{"formula": "Ga₂InO₆Sc", "sg": "R3, #146", "xc": "DFT-PBE", "electron band mass [m_0]": 0.27}
{"formula": "Mg₂N₄SiSn", "sg": "P2₁, #4", "xc": "DFT-PBEsol", "electron band mass [m_0]": 0.28}
{"formula": "BN", "sg": "P6̄m2, #187", "case": "two-dimensional (2D) nanosheet, 2 layers", "xc": "DFT-r2SCAN", "electron band mass [m_0]": 0.49}
{"formula": "tetradymite (Bi₂STe₂)", "xc": "r²SCAN+D3(BJ)", "electron band mass [m_0]": 0.11}
{"formula": "Ca₁₀CdO₁₂Zn", "sg": "C2/m, #12", "xc": "mBJ", "electron band mass [m_0]": 0.63}
{"formula": "ε-MoO₃", "xc": "rVV10", "remark": "doubtful", "electron band mass [m_0]": 0.96}
{"formula": "ordered Al₀.₅In₁.₅O₃", "sg": "R3, #146", "xc": "mBJ", "electron band mass [m_0]": 0.30}
{"formula": "Al₂GaInS₄Se₂", "sg": "Pm, #6", "xc": "DFT-PBEsol", "electron band mass [m_0]": 0.33}
{"formula": "orthorhombic P₂Si", "sg": "Pbam, #55", "xc": "r²SCAN+D3(BJ)", "electron band mass [m_0]": 0.32}
{"formula": "O₇Sb₂Sn₂", "sg": "Fd3̄m, #227", "xc": "BLYP", "electron band mass [m_0]": 0.42}
{"formula": "Al₄As₂Ga₂PSb₃", "sg": "Pm, #6", "xc": "DFT (LDA)", "electron band mass [m_0]": 0.12}
{"formula": "cubic CdS", "sg": "F4̄3m, #216", "experimental value": "CdS (hexagonal, P63mc): electron mass = 0.21 m_e", "xc": "RPBE+D3", "electron band mass [m_0]": 0.14}
{"formula": "YScAlN3", "sg": "Pmmm", "xc": "WC", "remark": "doubtful", "electron band mass [m_0]": 0.31}
{"formula": "Bi₂Pb₃Sb₄Te₁₂", "case": "two-dimensional (2D) nanosheet", "xc": "DFT-r2SCAN", "electron band mass [m_0]": 0.11}
{"formula": "Ge₂MgO₄Zn", "sg": "Pm, #6", "xc": "MS2", "electron band mass [m_0]": 0.39}
{"formula": "GeS₂Se₂Sn", "sg": "C2, #5", "xc": "DFT-PBEsol", "electron band mass [m_0]": 0.25}